Cd$_{2}$Hg$_{2}$MgS$_{5}$ (Imm2)
functional: GGA-PBEsol
remark: without LO-TO splitting
maximum zone-center phonon frequency (no LO-TO splitting): 348 cm^-1

FeTi$_{2}$V$_{3}$ (R-3m)
functional: MACE-MPA-0 (machine-learned potential)
remark: doubtful: it relaxed to a cell whose proportions differ from the given one's by over 8%
lowest zone-center optical phonon frequency (negative if imaginary): 112.0 cm^-1

BaLaS2F (P4/nmm)
functional: PET-MAD-S 1.6 (machine-learned potential)
ΔE$_{f}$: -3.00 eV per atom

AgLaSn (P63/mmc)
functional: HSE
electronic DOS in a window of about ±0.2 eV centered on the Fermi energy: 0.195 states/eV per atom